Calculated properties

Ti2NbCN2 in Amm2, neutral Nb vacancy (next to 2 C and 4 N), 24-atom cell | r2SCAN | average outward movement of the atoms coordinating the defect site: 0.043 Å | maximum atomic displacement in the host lattice: 0.152 Å
PtAl4 in I4/m, #87 | PBEsol | electronic density of states near the Fermi level (within about 0.2 eV): 0.377 states/eV per atom
Ru2TaNbO8 in Immm, #71 | r2SCAN (remark: doubtful: it includes the strain energy of another functional's geometry) | energy of mixing ΔE_mix (reference states: RuNbO4 and RuTaO4, both in space group Cmmm): -0.326 meV/atom
Ti4MoWNi2Si8 in Cm, #8 | PBE | electronic density of states near the Fermi level (within about 0.4 eV): 0.464 states/eV per atom | energy of mixing ΔE_mix (reference states: Ti2MoNiSi4 and Ti2WNiSi4, both in space group Pm): -0.284 meV/atom
C14 Laves phase ZrRu2, (10-10) surface plane, 4.4 Å thick | r2SCAN | workfunction: 3.8 eV
Li2SrPbN2 in Fmmm | PET-OMat-S (machine-learned potential) (remark: doubtful: the cell and its end members may not have kept one structure) | energy of mixing ΔE_mix (reference states: LiSrN and LiPbN, both in space group P42/mmc): -23.75 meV/atom
HfZrNi2Sn2 in R3m, #160 | PET-OMat-S+D3(BJ) (machine-learned potential) | isotropic shear modulus μ (Hill approximation): 79.48 GPa | aggregate Young's modulus Y (VRH): 199.5 GPa | c11: 237.8 GPa | c12: 80.34 GPa | c13: 89.19 GPa | c33: 228.5 GPa
AlInO3 in R3c, #161 | SevenNet-l3i5+D3(BJ) (machine-learned potential) | B0: 174 GPa
rock-salt barium sulfide in Fm-3m, #225, (110) surface plane, 6.7 Å thick | PBEsol | ionization energy: 3.5 eV; vs lab value: BaS (cubic, Fm-3m): ionisation energy 4.9 eV (298 K, photoelectric threshold)
Sn4Si4C5Ge3 in Pm, #6, P-on-C substitution (next to 3 Si), x_P = 20% | WC | electronic density of states near the Fermi level (within about 0.4 eV): 0.235 states/eV per atom
CuPt-ordered InGaAs2 in R3m, neutral As-on-In antisite, 28-atom cell, from the pure elements | PBEsol | formation enthalpy: 1.6 eV
BaCdPbO4 in I4mm | PBEsol (remark: doubtful: it includes the strain energy of another functional's geometry) | energy of mixing ΔE_mix (reference states: Ba2PbO4 and Cd2PbO4, both in space group I4/mmm): 30.99 meV/atom